DFT results

## Tc$_4$As$_3$ [Pnma, no. 62]
DFT-r2SCAN results
calculated energy gap: 0.00 eV

## GaZr$_3$N$_5$ [P2$_1$/m, no. 11], no spin
DFT-r2SCAN results
calculated energy gap: 1.15 eV

## Al$_2$Ti$_3$O$_5$ [C2/m, no. 12]
r²SCAN+U results
calculated energy gap: 0.41 eV

## SrCdGe [Pnma, no. 62]
r²SCAN+rVV10 results
calculated energy gap: 0.00 eV

## Nb6BiSb [Pm-3]
DFT-HSE06 results
calculated energy gap: 0.00 eV

## SrMn$_3$Sb$_2$O$_9$ [P6$_3$/mcm, no. 193]
r²SCAN+U results
calculated energy gap: 0.00 eV

## Sr$_2$Zn$_2$SiN$_4$ [Pnma, no. 62]
DFT-r2SCAN results
calculated energy gap: 1.87 eV

## Fe2NbIn [Fm-3m]
r²SCAN+rVV10 results
calculated energy gap: 0.00 eV